Simulation summary

We ran DFT-PBEsol on FeCo5Al6 in Cmmm and found that its lattice constant a is 3.992 Å, its lattice constant b is 11.98 Å and its lattice constant c is 5.650 Å. When the H_O defect in pyrite-type IrO2 (dopant: H, 3.12%) is calculated with DFT-r2SCAN, the lattice constant a is 4.875 Å, the mean distance from the doped site to its 3 nearest neighbours is 1.945 Å and the change in volume per atom is -0.366 %. We ran DFT-PBEsol on Mo2Sm2C3 in No. 12 and found that its lattice constant a is 11.20 Å, its lattice constant b is 3.442 Å, its lattice constant c is 5.809 Å, its density is 8.136 g/cm³, its mean distance to the nearest neighbour is 2.173 Å and its β of the conventional cell is 105.4 °. When the Zr_Ti defect in SnB2TiO6 in No. 148 (sublattice concentration 1/4) is calculated with DFT-HSE06 (remark: doubtful: the cells may differ in a second way, such as a distortion that only some of them made, so their differences needn't come from the stated change), the lattice constant a is 4.973 Å, the lattice constant c is 16.80 Å and the change in volume per atom is 6.024 %.